[r²SCAN] Cs2ZrGe3O9 (#176): number of 5p electrons per cesium atom in filled states = 5.9, centre of gravity of the occupied Cs 5p states with respect to the top of the valence band = -6.01 eV, number of 4d electrons per zirconium atom in filled states = 1.7, centre of gravity of the occupied Zr 4d states with respect to the top of the valence band = -2.65 eV, number of 4s electrons per germanium atom in filled states = 0.5, centre of gravity of the occupied Ge 4s states with respect to the top of the valence band = -6.97 eV
[r²SCAN] Ti2MnFe (#123): number of 3d electrons per titanium atom in filled states = 3.0, occupied Ti 3d band center relative to the Fermi level = -1.86 eV, number of 3d electrons per manganese atom in filled states = 6.0, occupied Mn 3d band center relative to the Fermi level = -1.57 eV, number of 3d electrons per iron atom in filled states = 7.0, occupied Fe 3d band center relative to the Fermi level = -1.73 eV
[r²SCAN] SrSnSe2F (#129): number of 5s electrons per tin atom in filled states = 1.6, occupied Sn 5s band center relative to the Fermi level = -6.66 eV, number of 5p electrons per tin atom in filled states = 1.5, occupied Sn 5p band center relative to the Fermi level = -3.10 eV, number of 4p electrons per selenium atom in filled states = 4.7, occupied Se 4p band center relative to the Fermi level = -2.16 eV
[r²SCAN] Mg2Rh3Te (#164): number of 4d electrons per rhodium atom in filled states = 8.7, occupied Rh 4d band center relative to the Fermi level = -2.74 eV, number of 5s electrons per tellurium atom in filled states = 1.7, occupied Te 5s band center relative to the Fermi level = -13.57 eV, number of 5p electrons per tellurium atom in filled states = 4.0, occupied Te 5p band center relative to the Fermi level = -6.05 eV
[r²SCAN] Hf4Co (#87): number of 5d electrons per hafnium atom in filled states = 3.1, occupied Hf 5d band center relative to the Fermi level = -1.79 eV, number of 3d electrons per cobalt atom in filled states = 7.8, occupied Co 3d band center relative to the Fermi level = -2.48 eV
[r2SCAN+rVV10] CaLa2As2 (#127): number of 5d electrons per lanthanum atom in filled states = 2.2, number of 4f electrons per lanthanum atom in filled states = 0.2, occupied La 4f band center relative to the Fermi level = -1.87 eV, number of 4s electrons per arsenic atom in filled states = 1.5, occupied As 4s band center relative to the Fermi level = -10.56 eV, number of 4p electrons per arsenic atom in filled states = 4.0
[r²SCAN] La4RhAg3 (#123): number of 5d electrons per lanthanum atom in filled states = 2.2, occupied La 5d band center relative to the Fermi level = -1.89 eV, number of 4f electrons per lanthanum atom in filled states = 0.2, occupied La 4f band center relative to the Fermi level = -1.63 eV, number of 4d electrons per rhodium atom in filled states = 8.4, occupied Rh 4d band center relative to the Fermi level = -2.28 eV
[r²SCAN] EuScIn6 (#123): number of 5s electrons per indium atom in filled states = 1.1, occupied In 5s band center relative to the Fermi level = -5.46 eV, number of 5p electrons per indium atom in filled states = 1.9, occupied In 5p band center relative to the Fermi level = -3.11 eV
[r²SCAN] Sr3Cu6Ga5 (Immm): number of 3d electrons per copper atom in filled states = 9.7, occupied Cu 3d band center relative to the Fermi level = -3.24 eV, number of 4s electrons per gallium atom in filled states = 1.5, occupied Ga 4s band center relative to the Fermi level = -6.16 eV, number of 4p electrons per gallium atom in filled states = 2.7, occupied Ga 4p band center relative to the Fermi level = -2.38 eV
[r²SCAN] Ti2OsPtSb2 (#122): number of 5s electrons per antimony atom in filled states = 1.6, centre of gravity of the occupied Sb 5s states with respect to the top of the valence band = -10.12 eV, number of 5p electrons per antimony atom in filled states = 3.6, centre of gravity of the occupied Sb 5p states with respect to the top of the valence band = -3.70 eV
[r²SCAN] Ru2HfIn (#123): number of 4d electrons per ruthenium atom in filled states = 7.5, occupied Ru 4d band center relative to the Fermi level = -1.97 eV, number of 5d electrons per hafnium atom in filled states = 2.8, occupied Hf 5d band center relative to the Fermi level = -2.68 eV, number of 5s electrons per indium atom in filled states = 1.0, occupied In 5s band center relative to the Fermi level = -6.63 eV
[r²SCAN] GeTa3(PO4)6 (#146): number of 4s electrons per germanium atom in filled states = 0.6, centre of gravity of the occupied Ge 4s states with respect to the top of the valence band = -14.13 eV, number of 4p electrons per germanium atom in filled states = 0.8, centre of gravity of the occupied Ge 4p states with respect to the top of the valence band = -10.17 eV, number of 5d electrons per tantalum atom in filled states = 2.2, centre of gravity of the occupied Ta 5d states with respect to the top of the valence band = -7.82 eV
[r2SCAN+U] Na5V3F12 (#189): number of 3d electrons per vanadium atom in filled states = 3.2, occupied V 3d band center relative to the Fermi level = -1.86 eV, number of 2p electrons per fluorine atom in filled states = 5.7, occupied F 2p band center relative to the Fermi level = -6.21 eV
[r2SCAN+rVV10] C6H8Cl3NO (#14): number of 2p electrons per carbon atom in filled states = 2.7, centre of gravity of the occupied C 2p states with respect to the top of the valence band = -5.01 eV, number of 1s electrons per hydrogen atom in filled states = 0.5, centre of gravity of the occupied H 1s states with respect to the top of the valence band = -6.73 eV, number of 2p electrons per oxygen atom in filled states = 5.0, centre of gravity of the occupied O 2p states with respect to the top of the valence band = -4.25 eV
[r2SCAN+rVV10] C2H8CaN8O6 (#15): number of 2p electrons per carbon atom in filled states = 2.1, centre of gravity of the occupied C 2p states with respect to the top of the valence band = -5.54 eV, number of 2p electrons per oxygen atom in filled states = 4.9, centre of gravity of the occupied O 2p states with respect to the top of the valence band = -3.63 eV, number of 2p electrons per nitrogen atom in filled states = 2.9, centre of gravity of the occupied N 2p states with respect to the top of the valence band = -4.55 eV
[r²SCAN] Fe8As (#139): number of 3d electrons per iron atom in filled states = 6.8, occupied Fe 3d band center relative to the Fermi level = -2.65 eV, number of 4s electrons per arsenic atom in filled states = 1.7, occupied As 4s band center relative to the Fermi level = -12.66 eV, number of 4p electrons per arsenic atom in filled states = 4.0, occupied As 4p band center relative to the Fermi level = -5.47 eV
[r²SCAN] SmAuPb (P63/mmc): number of 6p electrons per lead atom in filled states = 3.1, occupied Pb 6p band center relative to the Fermi level = -2.64 eV
[r2SCAN+U] Pb2V3O9 (#1): number of 2p electrons per oxygen atom in filled states = 4.8, centre of gravity of the occupied O 2p states with respect to the top of the valence band = -3.44 eV
[r²SCAN] In8GaBi2 (Immm): number of 4p electrons per gallium atom in filled states = 1.7, occupied Ga 4p band center relative to the Fermi level = -3.71 eV, number of 6s electrons per bismuth atom in filled states = 1.7, occupied Bi 6s band center relative to the Fermi level = -10.68 eV, number of 6p electrons per bismuth atom in filled states = 3.1, occupied Bi 6p band center relative to the Fermi level = -2.67 eV
[r2SCAN+rVV10] Tl4NpS4 (#12): number of 6s electrons per thallium atom in filled states = 1.8, centre of gravity of the occupied Tl 6s states with respect to the top of the valence band = -4.54 eV, number of 6p electrons per thallium atom in filled states = 1.0, number of 6d electrons per neptunium atom in filled states = 2.3, number of 5f electrons per neptunium atom in filled states = 3.9, centre of gravity of the occupied Np 5f states with respect to the top of the valence band = -1.03 eV
[r²SCAN] Ti4Pd3Zn2 (#164): number of 3d electrons per titanium atom in filled states = 3.0, occupied Ti 3d band center relative to the Fermi level = -1.76 eV, number of 4d electrons per palladium atom in filled states = 9.2, occupied Pd 4d band center relative to the Fermi level = -3.84 eV, number of 3d electrons per zinc atom in filled states = 9.9, occupied Zn 3d band center relative to the Fermi level = -7.38 eV
[r²SCAN] BaNi2Ir (#160): number of 5p electrons per barium atom in filled states = 6.0, occupied Ba 5p band center relative to the Fermi level = -13.68 eV, number of 3d electrons per nickel atom in filled states = 8.9, occupied Ni 3d band center relative to the Fermi level = -1.90 eV, number of 5d electrons per iridium atom in filled states = 8.3, occupied Ir 5d band center relative to the Fermi level = -3.01 eV
[r²SCAN] Tb3O2(SeO3)2Cl (#62): number of 5d electrons per terbium atom in filled states = 1.2, centre of gravity of the occupied Tb 5d states with respect to the top of the valence band = -2.73 eV, number of 4p electrons per selenium atom in filled states = 2.1, centre of gravity of the occupied Se 4p states with respect to the top of the valence band = -4.98 eV, number of 3p electrons per chlorine atom in filled states = 5.5, centre of gravity of the occupied Cl 3p states with respect to the top of the valence band = -1.90 eV
[r²SCAN] Y2OSe2 (Ibam): number of 4d electrons per yttrium atom in filled states = 1.4, centre of gravity of the occupied Y 4d states with respect to the top of the valence band = -3.08 eV, number of 2p electrons per oxygen atom in filled states = 4.9, centre of gravity of the occupied O 2p states with respect to the top of the valence band = -3.93 eV, number of 4p electrons per selenium atom in filled states = 4.7, centre of gravity of the occupied Se 4p states with respect to the top of the valence band = -2.16 eV